First-principles data

r2SCAN+rVV10 predicts that a free-standing (001) film of 6 cation layers cut from monoclinic (P21/c) Hf0.5Zr0.5O2 (Hf and Zr in alternate planes, 2×1 cell, bare, doped with 2 Sc for Hf and 1 O vacancy per 53 Å² cell, dopants in the middle layers) (remark: not checked against measurements) has a Sc solution energy with bixbyite Sc₂O₃ as source and monoclinic HfO₂ as sink of 0.631 eV per Sc.